{"compound": "otherwise H-covered Si(001)-2×1", "system": "reaction H* + Br* → HBr(g) (recombinative desorption) at the two atoms of one dimer (Si-H and Ge-Br), 2.36 nm² cell", "method": "transition-state theory on HSE06-D3(BJ)//r²SCAN+rVV10", "remark": "r2SCAN+rVV10 missed its lab check on barriers; the products lie above the transition state; the saddle may be that of another motion", "log10 of the rate constant in s⁻¹ at 400 °C": -4.0, "log10 of the rate constant in s⁻¹ at 600 °C": 0.2, "log10 of the rate constant in s⁻¹ at 800 °C": 2.9, "log10 of the rate constant in s⁻¹ at 1000 °C": 4.7}
{"compound": "α-cristobalite SiO2(101) with 4.9 single silanols per nm²", "system": "reaction O-HfI3* + NH3 → O-HfI2(NH2)* + HI (co-reactant's ligand exchange; following O-H* + HfI4 → O-HfI3* + HI; the grafted Hf is bonded to one O and one OH of the surface), 1.63 nm² cell", "method": "transition-state theory on RPBE//r²SCAN+rVV10", "remark": "r2SCAN+rVV10 missed its lab check on barriers; a lower path may exist; the products lie above the transition state", "log10 of the rate constant in s⁻¹ from the adsorbed state at 400 °C": 1.6}
{"compound": "Si(111) surface with each topmost Si atom bonded to one H atom", "system": "etch step (*Si)GeH(OH)2 + HF(g) + H2O(g) → *SiH + GeHF(OH)2(g) + H2O(g) (HF breaking the last Ge-Si back bond, with H2O as the proton's relay), simulation cell of 1.15 nm²", "method": "transition-state theory on HSE06-D3(BJ)//r²SCAN+rVV10 with a ωB97M-V cluster correction", "remark": "r2SCAN+rVV10 missed its lab check on barriers", "log10 of the rate constant in s⁻¹ for reaction from the adsorbed state at 25 °C": -20.8, "log10 of the rate constant in s⁻¹ for reaction from the adsorbed state at 250 °C": -6.3, "log10 of the rate constant in s⁻¹ for reaction from the adsorbed state at 600 °C": 1.3}
{"compound": "Ru(0001) clean surface", "system": "reaction WCl5 → WCl4* + Cl* (dissociative adsorption), A = 1.01 nm² per surface cell", "method": "transition-state theory on RPBE//r²SCAN+rVV10", "remark": "r2SCAN+rVV10 missed its lab check on barriers", "log10 of the rate constant in s⁻¹ from the adsorbed state at 100 °C": 10.8, "log10 of the rate constant in s⁻¹ from the adsorbed state at 200 °C": 11.2, "log10 of the rate constant in s⁻¹ from the adsorbed state at 300 °C": 11.5, "log10 of the rate constant in s⁻¹ from the adsorbed state at 400 °C": 11.7}